Computed values

With r2SCAN meta-GGA, we obtain for zinc-blende BeSe (space group F-43m) (temperature: 300) a lattice thermal conductivity along c at 300 K by the Boltzmann equation in r2SCAN of 99.98 W/(m K) and a rise in the lattice thermal conductivity in r2SCAN at 300 K with one isotope of each element of 139.3 %.